crystal	space group	system	functional	remark	result
gaseous GeMe3(OH)	-	-	PBE0-D3(BJ)	-	electric dipole moment 1.80 D; E(HOMO) -7.71 eV; calculated HOMO-LUMO energy gap 7.34 eV; ZPVE 323.6 kJ mol⁻¹; molar entropy under standard conditions of pressure, 298 K 391 J/(mol K); harmonic IR peak position of the most intense band 840 cm^-1
amorphous 1:1:4 indium-gallium-zinc oxide	-	Zn atom (neighbours O at 1.92, 2.00 and 2.12 Å; H at 1.63 Å; nearest metal Ga at 2.93 Å; 1.64 Å from the defect) at an O vacancy holding one H (charge -1; as H on metal; the missing O was bonded to 1 In, 1 Ga and 2 Zn; nearest metals Zn at 1.6 Å, In at 1.6 Å, Zn at 2.1 Å, Zn at 2.4 Å and Ga at 2.9 Å)	LAK ΔSCF on r2SCAN geometries	not checked against measurements; a learned potential made the glass; it may ionize in a larger cell; metals trap two of the electrons, and in HSE06 such forms are almost never as stable as charge +1; without the cell's charged background, about 0.2 eV higher per unit of positive charge	ΔE$_B$(Zn 2p) with respect to the pristine-film Zn average 0.62 eV
OH-terminated α-cristobalite SiO$_2$(101) bearing 4.9 single Si–OH groups per square nanometer	-	O atom (in C4H9AlO; bonded to C and Al; accepting an H bond from O) of the adsorbed product of the step O-AlMe(OiPr)* + H → O-Al(OiPr)(CH2)* + H2 (earlier: AlMe2(OiPr) monomer binds at O-H and loses Me as CH4), surface coverage 0.61 nm⁻²	r2SCAN+rVV10	the product may have lower forms	bonded O–C distance 1.43 angstrom; bonded O–Al distance 1.73 angstrom; H···acceptor distance of the hydrogen bond accepted from O 1.59 angstrom; vertical distance above the highest heavy atom of the adsorbate-free surface 1.2 angstrom
the fourth transition state in the aqueous cleavage of the Si-N bond of SiF-NH at a corner of the cage Si4(NH)6, whose other corners bear H (a cluster model of silicon nitride) by water (helped by H3PO4)	-	3 further explicit waters, etchant at 1 mol/L, associative path; at this point: Si-N breaks	B3LYP-D4/C-PCM	-	internuclear distance of the scissile Si–N bond to the leaving group 2.479 angstrom; absolute value of the imaginary frequency 151 cm^-1
bare tungsten(110)	-	tetrakis(dimethylamido)hafnium adsorbed on a full inhibitor layer of isopropanol (bound by iPrOH → C3H7O* + ½ H2; 4.0 per nm²), A = 1.48 nm² per cell	r2SCAN+rVV10	not checked against measurements	molecular adsorption energy (negative if bound) -0.74 eV
fcc Al Σ9 (114)[1$\bar{1}$0] symmetric tilt GB	-	-	RPBE	not checked against measurements	work of separation, W$_{sep}$ 1.44 J/m²
the aqueous reaction HCl + SiH(SiH3)3 → SiHCl(SiH3)2 + SiH4	-	undissociated molecules at 1 mol/L in pure water, no explicit solvent	ωB97M-V/C-PCM//B3LYP-D4	checked against only a few measurements	Gibbs free energy change for the reaction at 25 °C -74.8 kJ mol⁻¹
180° domain wall on (010) in polar orthorhombic (Pca21) HfO$_2$	-	wall model: tetragonal pattern reversed, polar layers in register (local Pbca symmetry), ε$_{biaxial}$ = +1% across the polar axis	HSE06 on r2SCAN+rVV10 geometries	not checked against measurements	wall energy 6 mJ/m²; barrier per unit wall area for the whole wall to advance one step, oxygen through the cation plane 282.3 mJ/m²
the gas-phase dissociative ionization e⁻ + MgF → Mg + F⁺ + 2 e⁻	-	-	B2GP-PLYP-D3(BJ)//ωB97X-D3(BJ)	not checked against measurements	0 K thermochemical threshold energy 21.86 eV
otherwise H-terminated Ge(001)-2×1 with +1.5% in-plane strain	-	reaction Cl* + H* → HCl(g) (recombinative desorption) at neighbouring atoms of two dimers in one row (Ge-Cl and Ge-H), A = 2.64 nm² per surface cell	r2SCAN+rVV10	-	ZPE correction to the reaction energy, with separated products as the final state -0.06 eV
elementary step Al(C$_2$H$_5$)$_2$* + TaBr$_5$* → Al(C$_2$H$_5$)$_2$Br* + TaBr$_4$* on Al-terminated Al$_3$Ta(110)	-	-	harmonic transition-state theory on optB88-vdW//rev-vdW-DF2	the same calculation in rev-vdW-DF2 missed its lab check on barriers; a lower minimum lies just before the saddle	log10 of the forward reaction rate per site in s⁻¹ at unit coverages and 200 °C 12.0; log10 of the forward reaction rate per site in s⁻¹ at unit coverages and 300 °C 11.9; log10 of the forward reaction rate per site in s⁻¹ at unit coverages and 400 °C 11.8
unsupported w-GaN(10$\bar{1}$0) film (P6_3mc, 6 cation layers)	-	(2×1) surface cell of 33 Å², 3 H$_2$O adsorbed per side	r2SCAN+rVV10	the same calculation in HSE06 missed its lab check; some molecules are loosely bound and turn easily; sensitive to the arrangement of H; the k-mesh can miss a band edge	ionisation potential from the bulk valence band maximum averaged over the two faces 6.33 eV
the gas-phase dissociation Sn(iPr) → Sn + iPr	-	-	PBE0-D3(BJ)//ωB97X-D3(BJ)	not checked against measurements; an atom's spin-orbit lowering may be too small	dissociation energy at 0 K 1.79 eV
4H-SiC	P63mc	Mn on Si's site, 4H polytype, quasi-cubic (k) Si site, charge -2, 5 unpaired electrons, no free-carrier scattering, 1e20 defects/cm³, averaged over directions	HSE06 (partly with r2SCAN force constants) + T-matrix and Boltzmann transport	the same calculation in r2SCAN missed its lab check on dopants that give free carriers; the defect's scattering is probably a little low; leaves out scattering by the defect's spin or reorientation	lattice thermal conductivity at 300 K with defect scattering from force-constant changes only 290 W/(m K)
the reaction MoCl4* → MoCl3* + Cl* on Mo(110) precovered with 23.2 B per nm²	-	1.12 nm² cell	r2SCAN+rVV10//rev-vdW-DF2	the same calculation in rev-vdW-DF2 missed its lab check on clean surfaces' barriers; the barrier may be too low, as DFT didn't follow the whole path	E$_{TS}$ − E(gas-phase reactant) -2.67 eV; ΔE$_a$,app (covered − clean), with gas-phase reference states 3.06 eV
H_i point defect near the interface of a-HfO$_2$ on a-InGa$_3$Zn$_2$O$_8$	-	d = 0.9 Å from interface 1 into a-InGa$_3$Zn$_2$O$_8$, bonding: 1 O (q = +1), 1 O (q = -1)	HSE	one site in one model; the H stays a proton, with its electrons on the stack's own atoms	integrated spin density in charge state 0 1 Bohr magnetons; nearest-neighbour distance of the H atom (H–O), q = 0 0.972 angstrom; Q(H) from IAO analysis, charge state 0 0.36 e; peak single-atom spin from Hirshfeld population analysis, on In, in the 0 charge state 0.34 Bohr magnetons